Computed values

Calculations on the (101) surface of ScCuOS in P4/nmm, tetragonal (slab thickness = 13.2 Å) with PBEsol yield an ionization potential of 4.5 eV.